rev-vdW-DF2//r²SCAN+rVV10 run on clean (110) surface of molybdenum, reaction [CHO2]* + MoCl5 → Cl* + [CHO2]MoCl4* at a full inhibitor layer of HCOOH (bound by HCOOH → CHO2* + ½ H2; 7.2 per nm²), in-plane cell area 1.54 nm² (remark: not checked against measurements) finished: E(adsorbed products) − E(separated reactants) = -0.70 eV
rev-vdW-DF2//r²SCAN+rVV10 run on low-cristobalite SiO₂(101) carrying 4.9 Si-H moieties per nm², reaction Si-H* + BuSH → Si-SBu* + H2 (BuSH = butanethiol), in-plane cell area 1.63 nm² (remark: not checked against measurements) finished: E(adsorbed products) − E(separated reactants) = -0.75 eV, energy of the separated products relative to the separated reactants = -0.71 eV, desorption energy E_des of the gas-phase product = 0.04 eV